Computed values

crystal, symmetry, case, theory, remark, result, expt.
rhombohedral ordered Ga0.5Al0.5As0.25Sb0.75, "R3m, rhombohedral", -1.5% biaxial strain in the (0001) plane, MACE-MPA-0 (machine-learned potential), -, average volume per atom 27.8 Å3/atom, -
hexagonal LiBaP, "P-62m, hexagonal", "+2.4% biaxial strain in the (0001) plane, other dimensions held", DFT-PBEsol, doubtful, mean high-frequency relative permittivity 9.047, -
orthorhombic Sr2SeCl2, "Ibam, orthorhombic", -, PET-MAD-S 1.6+D3(BJ) (machine-learned potential), -, average volume per atom 34.4 Å3/atom, -
rhombohedral Hf3SSe5, "R3, rhombohedral", +0.5% biaxial strain in the (0001) plane, r2SCAN+D3(BJ), -, average volume per atom 24.8 Å3/atom, -
orthorhombic Pd3Zn3Al2, "Pmm2, orthorhombic", -, LAK, -, DOS at the Fermi level 0.274 states/eV per atom, -
rhombohedral RuCo3Si4, "R3, rhombohedral", "+4.5% biaxial strain in the (10-10) plane, other dimensions held", DFT-PBEsol, -, average nearest-neighbor distance ⟨dNN⟩ 2.335 angstrom; minimum distance from Ru to its nearest neighbors 2.385 angstrom; first-shell Ru bond distance (max.) 2.909 angstrom, -
cubic Se, "Pm-3m, cubic", -, DFT-PBEsol, -, unit-cell parameter a 2.786 angstrom; density 6.066 g/cc; average nearest-neighbor distance ⟨dNN⟩ 2.786 angstrom; minimum distance from Se to its nearest neighbors 2.786 angstrom; first-shell Se bond distance (max.) 2.786 angstrom, "Se (α, blue, hexagonal, P3121): density = 4.79 g/cm³ (293 K)"
tetragonal Na3BiO4, "I-42m, tetragonal", -, PET-OMat-S (machine-learned potential), -, modulus of rigidity (Hill average) 15.91 GPa; modulus of elasticity (Hill average) 42.19 GPa; single-crystal elastic constant C11 51.35 GPa; single-crystal elastic constant C12 34.35 GPa; single-crystal elastic constant C13 35.02 GPa; single-crystal elastic constant C33 52.94 GPa, -
orthorhombic V5Pd9As7, "Amm2, orthorhombic", -, DFT-PBE, -, formation energy from the elements -0.33 eV atom⁻¹, -
CuAu-ordered In0.5Ga0.5P, -, -, DFT-HSE06, -, calculated minimum direct band gap 1.701 eV, "In0.5Ga0.5P (alloy, F-43m): band gap = 1.9 eV (298 K, direct, random alloy (disordered Ga/In))"
GeCrTe3, -, sheet, DFT-PBE, -, CBM depth below vacuum 4.62 eV, -
MgNiH2, P4/mmm, +1% biaxial strain in the (001) plane, PET-OMAD-S (machine-learned potential), -, total energy per atom referenced to zero strain 1.112 meV atom⁻¹; average of the two in-plane principal stresses (tension taken as positive) 2.229 GPa, -